Within r²SCAN with HSE06 band edges, the La vacancy in La2OSeF2 (space group R-3m) (Wyckoff position 6c at (0, 0, 0.13), growth conditions giving the defect its lowest formation energy) is found to have a defect formation energy of the +1 charge state for E_F at the valence band edge of 3.87 eV, a defect formation energy of the 0 charge state for E_F at the valence band edge of 5.26 eV, a defect formation energy of the -1 charge state for E_F at the valence band edge of 5.95 eV, a defect formation energy of the -2 charge state for E_F at the valence band edge of 6.58 eV and a defect formation energy of the -3 charge state for E_F at the valence band edge of 7.75 eV.
The Ag vacancy in orthorhombic silver gallium sulfide (Δμ at the growth limit of lowest defect ΔH_f) was studied in r²SCAN with HSE06 band edges, where its defect formation energy of the +1 charge state for E_F at the valence band edge equals 1.52 eV, its defect formation energy of the 0 charge state for E_F at the valence band edge equals 1.15 eV and its defect formation energy of the -1 charge state for E_F at the valence band edge equals 1.27 eV.
Within r²SCAN with HSE06 band edges, interstitial O in MgO (space group Fm-3m) (in the growth that favours it most) (remark: further charges may be stable) is found to have a defect formation energy of the +1 charge state for E_F at the valence band edge of 2.89 eV, a defect formation energy of the 0 charge state for E_F at the valence band edge of 3.76 eV, a defect formation energy of the -1 charge state for E_F at the valence band edge of 8.82 eV and a defect formation energy of the -2 charge state for E_F at the valence band edge of 13.80 eV.
A native Mg interstitial in perovskite potassium magnesium fluoride (Δμ at the growth limit of lowest defect ΔH_f) was studied in r²SCAN with HSE06 band edges (remark: further charges may be stable), where its defect formation energy of the +2 charge state for E_F at the valence band edge equals -8.54 eV, its defect formation energy of the +1 charge state for E_F at the valence band edge equals -1.22 eV and its defect formation energy of the 0 charge state for E_F at the valence band edge equals 7.43 eV.
Within r²SCAN+rVV10 with HSE06 band edges, Mg on Ga's site in AgCuGa2Te2Se2 (space group C2) (site 2b at 0 0.27 0.5, in the growth that favours it most) is found to have a defect formation energy of the 0 charge state for E_F at the valence band edge of 0.96 eV and a defect formation energy of the -1 charge state for E_F at the valence band edge of 1.00 eV.
A native O interstitial in epsilon-silver vanadium oxide (μ_i fixed by the host's decomposition phases) was studied in r²SCAN with HSE06 band edges (remark: further charges may be stable), where its defect formation energy of the +1 charge state for E_F at the valence band edge equals 0.95 eV, its defect formation energy of the 0 charge state for E_F at the valence band edge equals 1.98 eV and its defect formation energy of the -2 charge state for E_F at the valence band edge equals 5.50 eV.
The Ag vacancy in AgScP2Se6 (space group P-31c) (Δμ at the growth limit of lowest defect ΔH_f) was studied in r²SCAN+rVV10 with HSE06 band edges (remark: From another starting structure this defect rearranged the whole cell, so a lower form exists, its energies are upper limits, and its levels may be wrong), where its defect formation energy of the 0 charge state for E_F at the valence band edge equals 0.41 eV and its defect formation energy of the -1 charge state for E_F at the valence band edge equals 0.54 eV.
P on Si's site in Cd2GeSiAs4 (space group I-4) (in the growth that favours it most) was studied in r²SCAN+rVV10 with HSE06 band edges, where its defect formation energy of the +1 charge state for E_F at the valence band edge equals 0.42 eV, its defect formation energy of the 0 charge state for E_F at the valence band edge equals 1.42 eV and its defect formation energy of the -1 charge state for E_F at the valence band edge equals 2.58 eV.
Within r²SCAN+rVV10 with HSE06 band edges, Al on Mg's site in MgCd4S5 (space group I-4) (in the growth that favours it most) is found to have a defect formation energy of the +1 charge state for E_F at the valence band edge of -2.12 eV and a defect formation energy of the 0 charge state for E_F at the valence band edge of 0.43 eV.
Within r²SCAN+rVV10 with HSE06 band edges, N on Se's site in SiSe2 (space group P21/c) (site 4e at 0.42 0.17 0.4, in the growth that favours it most) (remark: further charges may be stable) is found to have a defect formation energy of the 0 charge state for E_F at the valence band edge of 2.21 eV and a defect formation energy of the -1 charge state for E_F at the valence band edge of 3.03 eV.
A Ni atom occupying a Mg lattice site in BaMg2Sb2 (space group P-3m1) (Δμ at the growth limit of lowest defect ΔH_f) was studied in r²SCAN+rVV10 with HSE06 band edges, where its defect formation energy of the +2 charge state for E_F at the valence band edge equals 1.75 eV, its defect formation energy of the +1 charge state for E_F at the valence band edge equals 1.39 eV, its defect formation energy of the 0 charge state for E_F at the valence band edge equals 1.44 eV, its defect formation energy of the -1 charge state for E_F at the valence band edge equals 2.26 eV and its defect formation energy of the -2 charge state for E_F at the valence band edge equals 3.85 eV.
A Te-on-S antisite in Zn3TeS2 (space group Cc) (4a site (0.4, 0.26, 0.64), most favorable growth conditions for the defect) was studied in r²SCAN with HSE06 band edges, where its defect formation energy of the +2 charge state for E_F at the valence band edge equals 0.63 eV, its defect formation energy of the +1 charge state for E_F at the valence band edge equals 0.21 eV and its defect formation energy of the 0 charge state for E_F at the valence band edge equals 0.10 eV.
Within r²SCAN with HSE06 band edges, a Sn atom occupying a Ga lattice site in LiGaSi2O6 (space group C2/c) (Δμ at the growth limit of lowest defect ΔH_f) (remark: The perfect crystal gains by a distortion that a defect or a carrier set off in another calculation, so it is probably unstable at 0 K, and these numbers are for the undistorted form) is found to have a defect formation energy of the +1 charge state for E_F at the valence band edge of -3.27 eV, a defect formation energy of the 0 charge state for E_F at the valence band edge of 2.01 eV and a defect formation energy of the -1 charge state for E_F at the valence band edge of 6.87 eV.
A Mg atom occupying an Al lattice site in orthorhombic aluminum molybdate (Δμ at the growth limit of lowest defect ΔH_f) was studied in r²SCAN with HSE06 band edges, where its defect formation energy of the +1 charge state for E_F at the valence band edge equals 1.77 eV, its defect formation energy of the 0 charge state for E_F at the valence band edge equals 2.15 eV and its defect formation energy of the -1 charge state for E_F at the valence band edge equals 3.23 eV.
A S atom occupying an O lattice site in beta-antimony tetroxide (space group C2/c) (8f (0.19, 0.45, 0.68), growth conditions giving the lowest defect formation energy) was studied in r²SCAN with HSE06 band edges, where its defect formation energy of the +4 charge state for E_F at the valence band edge equals -0.06 eV, its defect formation energy of the +3 charge state for E_F at the valence band edge equals 0.14 eV, its defect formation energy of the +2 charge state for E_F at the valence band edge equals 0.43 eV, its defect formation energy of the +1 charge state for E_F at the valence band edge equals 0.81 eV, its defect formation energy of the 0 charge state for E_F at the valence band edge equals 1.82 eV and its defect formation energy of the -1 charge state for E_F at the valence band edge equals 5.73 eV.
Sb on Te's site in KNaTe (space group Pnma) (in the growth that favours it most) was studied in r²SCAN+rVV10 with HSE06 band edges, where its defect formation energy of the +3 charge state for E_F at the valence band edge equals 0.38 eV, its defect formation energy of the +2 charge state for E_F at the valence band edge equals 0.52 eV, its defect formation energy of the +1 charge state for E_F at the valence band edge equals 0.32 eV, its defect formation energy of the 0 charge state for E_F at the valence band edge equals 0.72 eV and its defect formation energy of the -1 charge state for E_F at the valence band edge equals 2.18 eV.